N12 gives KZn₂BO₃Cl₂ (R32, No. 155) a lowest q = 0 optical phonon frequency ν_opt (minus sign if imaginary) of 47.80 1/cm, an orientationally averaged electronic relative permittivity εr,∞ of 2.357, an isotropically averaged refractive index n(λ → ∞) of 1.535 and a double refraction (ne − no) of -0.003.
DFT-r2SCAN predicts that Mg₂La₂Ag₃AuIn₂ (C2, No. 5) (remark: doubtful) has a density of electronic states g(E) within roughly 0.2 eV on either side of the Fermi level of 0.608 states/eV per atom.
DFT-r2SCAN gives Mn (R3̄m, No. 166) (remark: without LO-TO splitting) a top zone-centre optical mode of 287 1/cm.
SG4 predicts that NaAg₃Br₃I (P4/mmm, No. 123) has a V/N of 25 Å^3/atom.
DFT-PBEsol gives AlB₄N₅ (I4̄m2, No. 119) (-2.25% isotropic strain within the (001) plane) (remark: without LO-TO splitting) a top zone-centre optical mode of 1229 1/cm.
rVV10 predicts that Te4Sb3AsCl4 (Cm) (-1% biaxial strain in the (001) plane) has a V/N of 31 Å^3/atom.
DFT-PBEsol gives BaCa₃Te₄ (Pm3̄m, No. 221) a lowest q = 0 optical phonon frequency ν_opt (minus sign if imaginary) of 38.84 1/cm, an orientationally averaged electronic relative permittivity εr,∞ of 6.851, an isotropically averaged refractive index n(λ → ∞) of 2.617 and a double refraction (ne − no) of 0.000.
DFT-PBEsol gives Y₃ScO₆ (R3̄, No. 148) (+2% [112̄0] uniaxial strain) a lowest q = 0 optical phonon frequency ν_opt (minus sign if imaginary) of 102.3 1/cm, an orientationally averaged electronic relative permittivity εr,∞ of 4.199 and an isotropically averaged refractive index n(λ → ∞) of 2.049.
evGW0@r²SCAN gives NaLiTeO₄ (I4̄, No. 82) (uniaxial strain ∥ [110]: +2.4%, transverse dimensions constant) a calculated min. direct gap of 7.041 eV.
DFT-PBEsol predicts that GeSi₇ (R3, No. 146) has a bulk modulus B0 of 87 GPa.
DFT-HSE06 gives Hf₂ZrNbN₄ (Pmmm, No. 47) a V/N of 11 Å^3/atom.
TASK gives CaH₄Se₂Br₂ (C2/m, No. 12) a conduction-band effective mass of 0.97 m0.